{"compound": "TaNaKRbSe4", "space_group": "No. 82", "method": "LDA", "remark": "doubtful: it includes the strain energy of another functional's geometry", "energy of mixing from RbNa2TaSe4 and RbK2TaSe4 in the I-42m structure [meV/atom]": -3.836}